According to PBEsol, InNbO4 (space group P-4m2) (at 6 GPa) (remark: doubtful) has an electron effective mass of 0.67 m_e.
According to LDA, HO2Sc (space group Cmc21) (at 6 GPa) has an electron effective mass of 1.50 m_e.
According to PBE, KNa2PS4 (space group I-42m) has an electron effective mass of 0.77 m_e.
At the PBE+U level, ZrGeO4 (space group Cmmm) shows an electron effective mass of 0.36 m_e.
At the PBEsol level, K2PdF4 (space group P4/mmm) (remark: doubtful) shows an electron effective mass of 2.68 m_e.
According to r²SCAN+rVV10, O5Pb2S (space group C2/m) has an electron effective mass of 0.59 m_e.
At the PBEsol level, Nb2O10TaV (space group Pm) (-1% uniaxial strain along [010]) shows an electron effective mass of 1.66 m_e.
At the PBEsol level, O6SnSr2Ti (space group Fm-3m) (at 10 GPa) (remark: doubtful) shows an electron effective mass of 2.90 m_e.
According to PBEsol, β-AlGaO3 (space group C2/m) has an electron effective mass of 0.31 m_e.
At the PBE level, O4TaTl (space group Cmc21) shows an electron effective mass of 0.36 m_e.
At the PBEsol level, corundum-type Cr2O3 (+0.75% uniaxial strain along [11-20]) (remark: doubtful: the k-points may have missed a band edge, or a crossing of bands) shows an electron effective mass of 1.64 m_e.
At the r2SCAN level, AlBN2 (space group P-6m2) (at 2 GPa) shows an electron effective mass of 0.72 m_e.
According to PBE, ordered Mg0.5Zn0.5O (space group P4/mmm) (-1% uniaxial strain along [100]) has an electron effective mass of 0.26 m_e.
According to r2SCAN, O4SiTi (space group P-6m2) (remark: doubtful) has an electron effective mass of 6.62 m_e.
At the LDA level, BrHg (space group I4/mmm) (+3.38% shear strain between [110] and [001]) shows an electron effective mass of 0.34 m_e.
At the revPBE level, a sheet of SnPbSSe (-0.75% biaxial strain in its plane) shows an electron effective mass of 0.16 m_e.
According to LDA, ordered Zr0.25Ti0.75O2 (space group P-4m2) has an electron effective mass of 0.59 m_e.
According to r2SCAN, Ca2ZnO3 (space group P-6m2) has an electron effective mass of 0.36 m_e.
According to PBEsol, Al3Ga2NP4 (space group Cm) (-1.5% biaxial strain in the (100) plane) has an electron effective mass of 0.48 m_e.
At the PBEsol level, Ca2F2O (space group Cmmm) (at 1.5 GPa) shows an electron effective mass of 0.63 m_e.
According to PW91, B12PbSn (space group P4/mmm) (at 6 GPa) (remark: doubtful) has an electron effective mass of 0.26 m_e.
At the r2SCAN level, Ga5PAs4 (space group R3m) (+0.5% biaxial strain in the (0001) plane) shows an electron effective mass of 0.08 m_e.
According to PBEsol, BaO9Sn3Sr2 (space group P4/mmm) (on the lattice of BaSr2Ti3O9) has an electron effective mass of 0.26 m_e.
According to PBEsol, K4ZnHgCl8 (space group Pm) has an electron effective mass of 0.76 m_e.
At the r2SCAN level, Cu3NbSSe3 (space group R3m) (+2% biaxial strain in the (11-20) plane) shows an electron effective mass of 1.10 m_e.
At the r²SCAN+SOC level, Li7O6Ta (space group R3) (remark: doubtful) shows an electron effective mass of 2.93 m_e.
At the PBE+D3(BJ) level, a 2D form of OSb2Te2 (-1.5% biaxial strain in its plane) shows an electron effective mass of 0.78 m_e.
According to RPBE, HfTiZr2O8 (space group Immm) (remark: doubtful) has an electron effective mass of 1.46 m_e.
According to PBEsol, Zr2SnSiO8 (space group I-4m2) (+2% biaxial strain in the (001) plane) has an electron effective mass of 0.72 m_e.
At the r2SCAN level, AlF6KRb2 (space group Fm-3m) shows an electron effective mass of 0.50 m_e.
According to LDA, GaO6Sc3 (space group R3) (on the lattice of In3GaO6) has an electron effective mass of 1.67 m_e.
According to TPSS, BiO6Sr2Ta (space group Pmm2) (on the lattice of Ca2BiTaO6) has an electron effective mass of 2.44 m_e.